Computed values

## CaInAlSe4 (space group I-4, tetragonal), +1% biaxial strain in the (100) plane
HSE results
volume: 30.2 Å³ per atom